Cs3Te2S (C2/m), (11-1) surface; band alignment in G0W0 (on r2SCAN's bands); ionization energy (G0W0): 4.71 eV; depth of the G0W0 conduction band minimum below the vacuum level at the most stable surface: 2.23 eV
silver vanadium phosphorus oxide (C2/m); DD-r2SCANH with spin-orbit coupling; calculated E_g: 3.9 eV
potassium aluminum sulfate (10-12) surface (P-3m1); DFT (r2SCAN) (remark: perhaps lowered by a distortion); surface energy per unit area: 0.3 J m-2
Cu₃AsSeS₃ (Cm); DFT (r2SCAN); cell volume per atom: 19 A^3/atom
CuV₂Te₄ (copper vanadium telluride) (Pm), double counting: fixed, kelvin: 600; r2SCAN+DMFT at 600 K with a fixed double counting; magnetic-ion share of the DMFT DOS at the gap edge where that share is smaller (0 if gapless or if a wide band sets the gap): 0.00 %
Ga₁₁WSe₃₀ (gallium tungsten selenide) (P1), (12-1) facet; r2SCAN+rVV10 (remark: may be polar); surface energy per unit area: 0.3 J m-2
Ni₅CuSi₃ (nickel copper silicide) (P6₃/mcm); DFT (r2SCAN); formation energy from the elements: -0.4 eV/atom
K₂MgMoO₂(PO₄)₂ (P1); hybrid DFT (HSE06); calculated E_g: 3.8 eV
ZrSnF₆ (zirconium tin fluoride) (R-3); DFT (r2SCAN); formation energy from the elements: -3.4 eV/atom
AgBi7Ge8Te20 (P1); r2SCAN+rVV10; total magnetic moment per atom: 0.0 μB per atom
arsenopyrite-type FeAsTe; r2SCAN+rVV10; cell volume per atom: 18 A^3/atom
calcium thiogallate (P2₁/c); hybrid DFT (HSE06); calculated E_g: 3.5 eV; vs expt.: CaGa2S4 (orthorhombic, Fddd): band gap 4.2 eV
Sr2SiO4 (Pnma); DFT (r2SCAN); ρ: 3.96 g/cm^3; signed distance to the hull of all other phases (positive above): 53 meV per atom; cohesion energy: 6.05 eV/atom; vs expt.: density 4.506 g/cm³ (orthorhombic)
dittmarite-type KMnPO₄·H₂O (010) surface; r2SCAN+U+rVV10; surface energy per unit area: 0.6 J m-2
FeZn intermetallic (P4/nmm); DFT (r2SCAN); ρ: 7.87 g/cm^3; signed distance to the hull of all other phases (positive above): 43 meV per atom; DOS(E_F): 0.45 per eV per atom
NbSn intermetallic (P6₃/mmc), (10-10) facet; DFT (r2SCAN); work function: 4.3 eV